Calculated properties

a free-standing (001) film of 6 cation layers cut from polar orthorhombic (Pca21) ZrO2, polar axis c, 1×2 cell, with 2 × (OH⁻ added on the positive face and H⁺ added on the negative face), doped with 1 Al for Zr and 1 interstitial H per 53 Å² cell, dopants in the outermost cation layer at the polarization's positive face by r2SCAN+rVV10 (remark: not checked against measurements) => mean effective coordination number (ECoN) of Al 4.9, mean Al–ligand bond length 1.866 Å, average Bader charge on the aluminum atoms 2.50 e, shortest aluminum–hydrogen distance 2.24 Å, mean bond-vector change far from the dopant atoms 0.01 Å
a free-standing (-111) film of 6 cation layers cut from monoclinic (P21/c) HfO2, bare, doped with 2 Al for Hf and 1 O vacancy per 44 Å² cell, dopants in the second cation layer by r2SCAN+rVV10 (remark: not checked against measurements) => mean effective coordination number (ECoN) of Al 5.5, mean Al–ligand bond length 1.895 Å, average Bader charge on the aluminum atoms 2.52 e, shortest interatomic distance d(Al–Al) 3.15 Å, distance from the O vacancy to the nearest Al atom 2.37 Å, mean bond-vector change far from the dopant atoms 0.08 Å